Calculated properties

formula & space group & system & theory & remark & result & experimental value \\
\hline
NdZnSbO & P4/nmm & -0.75% biaxial strain in the (001) plane & LDA & - & density of states N(E) averaged over approximately E$_{F}$ ± 0.2 eV 2.664 states/eV per atom; spin polarization ratio near the Fermi energy 95.59 %; largest on-site spin moment 2.953 Bohr magnetons; ΔE vs. the undeformed cell 1.123 meV atom⁻¹; mean biaxial stress (tension positive) -1.032 GPa & - \\
Zn$_{5}$MgP$_{4}$ & P$\bar{4}$2m & in the MgZn$_{5}$As$_{4}$ lattice & PBE & doubtful & density of states N(E) averaged over approximately E$_{F}$ ± 0.2 eV 0.140 states/eV per atom & - \\
WC-type niobium nitride & - & under 10 GPa & PBEsol & - & density of states N(E) averaged over approximately E$_{F}$ ± 0.2 eV 0.118 states/eV per atom & - \\
NbTi$_{2}$HfN$_{4}$ & P4mm & (100) biaxial strain, ε = -0.75% & PBEsol & - & density of states N(E) averaged over approximately E$_{F}$ ± 0.2 eV 0.392 states/eV per atom; ΔE vs. the undeformed cell 2.229 meV atom⁻¹; mean biaxial stress (tension positive) -4.349 GPa & - \\
indium monoselenide & P6$_{3}$/mmc & - & LDA & - & density of states N(E) averaged over approximately E$_{F}$ ± 0.2 eV 0.320 states/eV per atom; Fermi-surface average of v$_{F}$ 7.855 10⁵ m/s & - \\
GaInPSb & R3m & uniaxial [11$\bar{2}$0] strain of +3% & r²SCAN & - & density of states N(E) averaged over approximately E$_{F}$ ± 0.2 eV 0.108 states/eV per atom & - \\
Sn$_{2}$Ag$_{3}$Cu$_{3}$ & Pmm2 & - & PBE & - & density of states N(E) averaged over approximately E$_{F}$ ± 0.2 eV 0.268 states/eV per atom & - \\
PdPtSi$_{2}$ & Pmn2$_{1}$ & under 12 GPa & r²SCAN & - & density of states N(E) averaged over approximately E$_{F}$ ± 0.2 eV 0.213 states/eV per atom & - \\
Al$_{2}$Hf$_{3}$Ca$_{3}$C$_{2}$ & P$\bar{4}$m2 & uniaxial [110] strain of +1% & revTPSS & - & density of states N(E) averaged over approximately E$_{F}$ ± 0.2 eV 0.337 states/eV per atom & - \\
Ni$_{2}$Si$_{3}$ & P$\bar{3}$m1 & in the Ni$_{2}$Ga$_{3}$ lattice & PBE & - & density of states N(E) averaged over approximately E$_{F}$ ± 0.2 eV 0.520 states/eV per atom & - \\
Ru$_{2}$SrPbO$_{6}$ & P4mm & in the PbSrSn$_{2}$O$_{6}$ lattice & r²SCAN & - & density of states N(E) averaged over approximately E$_{F}$ ± 0.2 eV 0.341 states/eV per atom; spin polarization ratio near the Fermi energy -67.62 %; largest on-site spin moment 1.210 Bohr magnetons & - \\
Mo$_{2}$Ti$_{4}$CN & P$\bar{3}$m1 & under 8 GPa & r²SCAN & - & density of states N(E) averaged over approximately E$_{F}$ ± 0.2 eV 0.783 states/eV per atom & - \\
Mo$_{3}$V$_{3}$Nb$_{2}$ & Pmm2 & - & PBEsol & - & density of states N(E) averaged over approximately E$_{F}$ ± 0.2 eV 1.034 states/eV per atom & - \\
Sn$_{3}$Ga & Fm$\bar{3}$m & - & revPBE & - & density of states N(E) averaged over approximately E$_{F}$ ± 0.2 eV 0.664 states/eV per atom & - \\
NbTaS$_{2}$Se$_{2}$ & - & two-dimensional crystal & WC & doubtful & density of states N(E) averaged over approximately E$_{F}$ ± 0.2 eV 0.514 states/eV per atom & - \\
NiLi$_{3}$C$_{4}$ & Immm & - & PBEsol & - & density of states N(E) averaged over approximately E$_{F}$ ± 0.2 eV 0.125 states/eV per atom & - \\
SnInMn$_{6}$ & P$\bar{6}$m2 & - & PBE & not the ground state & density of states N(E) averaged over approximately E$_{F}$ ± 0.2 eV 1.089 states/eV per atom; spin polarization ratio near the Fermi energy 3.30 %; largest on-site spin moment 1.808 Bohr magnetons & - \\
body-centered cubic molybdenum & - & - & r²SCAN & - & density of states N(E) averaged over approximately E$_{F}$ ± 0.2 eV 0.567 states/eV per atom; Fermi-surface average of v$_{F}$ 8.304 10⁵ m/s & - \\
CsCl-type RuSi & Pm-3m & +3.6% shear strain between [001] and [110] & PBE & doubtful & density of states N(E) averaged over approximately E$_{F}$ ± 0.2 eV 0.126 states/eV per atom & - \\
Pb2FeNbO6 & P4/mmm & +2% uniaxial strain along [001] & PBE & not the ground state & density of states N(E) averaged over approximately E$_{F}$ ± 0.2 eV 0.258 states/eV per atom; spin polarization ratio near the Fermi energy -53.69 %; largest on-site spin moment 3.505 Bohr magnetons; ΔE vs. the undeformed cell 1.880 meV atom⁻¹; uniaxial stress (tension positive) 2.393 GPa & unstrained PbFe0.5Nb0.5O3 (alloy, rhombohedral perovskite, R3): ordered moment = 2.55 μB (polycrystal, for Fe, 4.2 K, neutron diffraction) \\
C15 Cr$_{2}$Nb & - & (111) biaxial strain, ε = -1% & LDA (VWN) & - & density of states N(E) averaged over approximately E$_{F}$ ± 0.2 eV 1.123 states/eV per atom & - \\
CuSrOS & Pm & uniaxial [100] strain of -2% & RPBE & - & density of states N(E) averaged over approximately E$_{F}$ ± 0.2 eV 0.370 states/eV per atom & - \\
SiAs$_{2}$CSe$_{5}$ & P3m1 & - & PBE & doubtful & density of states N(E) averaged over approximately E$_{F}$ ± 0.2 eV 0.251 states/eV per atom & - \\
Hf$_{4}$CAs$_{4}$ & I4/mmm & - & PBEsol & doubtful & density of states N(E) averaged over approximately E$_{F}$ ± 0.2 eV 0.206 states/eV per atom & - \\
MoHfN$_{2}$ & P$\bar{6}$m2 & (0001) biaxial strain, ε = +2% & revPBE & - & density of states N(E) averaged over approximately E$_{F}$ ± 0.2 eV 0.658 states/eV per atom & - \\
cubic NbSrO$_{3}$ & - & - & PBE & doubtful & density of states N(E) averaged over approximately E$_{F}$ ± 0.2 eV 0.251 states/eV per atom & - \\
PtCoFeTi & P4mm & - & WC & - & density of states N(E) averaged over approximately E$_{F}$ ± 0.2 eV 0.916 states/eV per atom; Fermi-surface average of v$_{F}$ 2.105 10⁵ m/s; spin polarization ratio near the Fermi energy -67.49 %; largest on-site spin moment 2.157 Bohr magnetons & - \\
TiAu2 & I4/mmm & - & PBE & - & density of states N(E) averaged over approximately E$_{F}$ ± 0.2 eV 0.565 states/eV per atom; Fermi-surface average of v$_{F}$ 2.245 10⁵ m/s; spin polarization ratio near the Fermi energy 39.06 %; largest on-site spin moment 0.270 Bohr magnetons & - \\
PbNiPd & P4/nmm & in the PdNiGe lattice & PBEsol & - & density of states N(E) averaged over approximately E$_{F}$ ± 0.2 eV 0.225 states/eV per atom; intraband plasma frequency ω$_{p}$ (isotropic average) 3.810 eV; ħω_p,ab 3.951 eV; c-axis Drude plasma frequency 3.511 eV; ρ × λ (directional average) 20.68 10⁻¹⁶ Ω m²; ρλ figure of merit for basal-plane transport 18.40 10⁻¹⁶ Ω m² & - \\
EuPdCdHg & F-43m & - & PBEsol & - & density of states N(E) averaged over approximately E$_{F}$ ± 0.2 eV 1.310 states/eV per atom; Fermi-surface average of v$_{F}$ 2.803 10⁵ m/s; spin polarization ratio near the Fermi energy 59.74 %; largest on-site spin moment 6.488 Bohr magnetons & - \\
CaF2-type cobalt disilicide & - & uniaxial [111] strain of -0.5% & PBE & - & density of states N(E) averaged over approximately E$_{F}$ ± 0.2 eV 0.349 states/eV per atom; Fermi-surface average of v$_{F}$ 7.393 10⁵ m/s; ΔE vs. the undeformed cell 0.240 meV atom⁻¹; uniaxial stress (tension positive) -1.203 GPa & - \\
Zr$_{2}$Hf$_{2}$C$_{3}$N & R3m & uniaxial [0001] strain of +2% & SCAN & - & density of states N(E) averaged over approximately E$_{F}$ ± 0.2 eV 0.157 states/eV per atom & - \\